Computed values

Compound  Symmetry  System  Theory  Remark  Result  lab value
ordered Hf₀.₂₅Ti₀.₇₅S₂  R-3m, rhombohedral  -  MACE-MPA-0 (machine-learned potential)  -  ΘD (elastic) 319.1 K  -
NiLaSb  P6₃/mmc, hexagonal  Si_Sb, on 1 of 8 sublattice sites  r2SCAN  -  DOS near EF (about ±0.4 eV) 0.543 states/eV per atom  -
Ga₂Zn₂Au₅  -  (001) surface slab, around 10 Å in thickness, indices relative to the ordered structure's axes, outermost Au exchanged for Cu  HSE06  -  DOS near EF (about ±0.2 eV) 0.226 states/eV per atom  -
Pt₃MnY₂Si₄  P-4m2, tetragonal  neutral Si_Pt (4-fold site), supercell of 30 atoms  WC  -  DOS near EF (about ±0.4 eV) 0.453 states/eV per atom; spin polarization near the Fermi level -13.94 %; total magnetic moment per cell 8.941 Bohr magnetons; maximum site-projected spin moment 2.824 Bohr magnetons  -
Sn₂InNi₈(001) slab  Immm, orthorhombic  5.5 Å thin film  HISS  -  computed energy band gap 0.00 eV  -
Pt₂Ag₆Mn  Immm, orthorhombic  -  PET-OMat-S (machine-learned potential)  -  volume per atom 16.9 Å3/atom  -
ZnSn₂O₃  Pmn2₁, orthorhombic  -  DD-RSH-CAM  -  onset energy of strong light absorption (abs. coeff. 10/μm) 2.756 eV; R(589 nm) 18.51 %; optical constant n at 589 nm 2.510; k at 589 nm 0.000; optical constant n at 193 nm 1.728; k at 193 nm 1.016  -
Mg₂Sr₃BaS₄Br₄  Amm2, orthorhombic  -  PET-MAD-S 1.6 (machine-learned potential)  doubtful: the cell and its end members may not have kept one structure  energy of mixing ΔE_mix (reference states: Ba₂MgS₂Br₂ and Sr₂MgS₂Br₂, both in space group I4/mmm) 2.615 meV/atom  -
CoRhP  P4/nmm, tetragonal  -  HSE06  -  DOS near EF (about ±0.4 eV) 0.530 states/eV per atom  -
V₂Ag₂MgBaO₈  P-3, trigonal  -  r2SCAN  -  computed largest gap near EF 3.261 eV; computed energy of the lowest unoccupied state relative to the highest occupied state 3.261 eV  -
Hf₃Ti₄C₃N₄  I4mm, tetragonal  O_N (site 2 of 4), doped with 25% oxygen  PBEsol+DMFT  -  long-time d-shell moment in the paramagnet (maximum over sites) 0.130 Bohr magnetons; maximum equal-time d-shell moment 1.503 Bohr magnetons  -
AlAsSiS  P3m1, trigonal  atomically thin sheet, 2 monolayers  GW (G0W0 from HSE06)  -  computed energy band gap 2.47 eV  -
InCuAu₂(100) slab  I4/mmm, tetragonal  8.3 Å thin film  PBEsol  doubtful  electron work function 4.49 eV  -
MgZr9In2  P4/mmm  neutral N interstitial, 24-atom cell, from the pure elements  r2SCAN  -  formation energy -3.52 eV  -
Zr₂Hf₂SSe₇  P3m1, trigonal  neutral V_S, supercell of 48 atoms  r²SCAN+D3(BJ)  -  average outward movement of the atoms coordinating the defect site 0.078 angstrom; largest displacement of a host atom 0.080 angstrom  -
AgCu2Al2  P4/mbm  (101) surface, 10.3 Å film  HSE06  -  DOS near EF (about ±0.2 eV) 0.261 states/eV per atom  -
La8Rh3Co  R-3m  neutral Co-on-Rh antisite, 24-atom cell  r2SCAN  -  DOS near EF (about ±0.4 eV) 0.938 states/eV per atom  -
Sn3Si5C2Ge6  P1  neutral H interstitial, 32-atom cell, from the pure elements  r2SCAN  -  formation energy -0.89 eV  -
PtRu  P4/mmm, tetragonal  -  WC+SOC  -  DOS near EF (about ±0.2 eV) 1.405 states/eV per atom; ⟨vF⟩ 4.370 10⁵ m/s  -
Ni₂Sc₂Si  C2/c, monoclinic  -  vdW-DF3-opt2  -  computed energy band gap 0.00 eV  -
Y2CoAg  P4/mmm  (110) surface, 7.1 Å film  HSE06  -  net magnetization 0.28 μB/atom  -
SnInYBr₆  P312, trigonal  -  PBEsol  -  formation energy -1.37 eV/atom  -
W (tungsten)  Pm-3n, cubic  (110) surface plane, 15.1 Å thin film  LDA  -  electron work function 4.53 eV  W (Im-3m): work function = 5.25 eV ((110) face, clean surface)
Ga₆RhSr₂  -  (10-10) surface slab, around 10 Å in thickness, indices relative to the ordered structure's axes, outermost Ga exchanged for Sn  r2SCAN  -  electron work function 3.14 eV  -
Sc₇Cl₁₂  R-3, rhombohedral  Zr_Sc (6-fold site), on 1 of 14 sublattice sites  vdW-DF-cx  -  DOS near EF (about ±0.4 eV) 0.672 states/eV per atom  -
corundum-type Ti2O3  R-3c  -  r2SCAN  -  formation energy -3.17 eV/atom  formation enthalpy = -1518 kJ/mol (298 K)
Pt₁₃Rh₃  Amm2, orthorhombic  -  r2SCAN  -  a-axis length 7.838 angstrom; cell parameter along the b axis 7.844 angstrom; cell length c 7.832 angstrom  -
H6CoN2Cl2  Imma  neutral N-on-Cl antisite, 44-atom cell  HSE06  doubtful: the run may have ended in a false, metastable or unconverged electronic or spin state  computed largest gap near EF 2.688 eV; computed energy of the lowest unoccupied state relative to the highest occupied state 2.688 eV; maximum site-projected spin moment 1.861 Bohr magnetons  -
Si₆C  R3m, rhombohedral  -  HISS  -  DOS near EF (about ±0.4 eV) 0.014 states/eV per atom  -
NiCo(11-20) slab  P-6m2, hexagonal  7.4 Å thin film  PBEsol  -  net magnetization 1.23 μB/atom  -
CdMn2Br6  P-31m  -  LAK  doubtful  hole effective mass mh* harmonically averaged over directions 1.069 m0  -
Mn3Fe3Co  R3m  (11-20) surface, 6.1 Å film  MEAM (force field)  not the ground state  surface energy 1.94 J m⁻²  -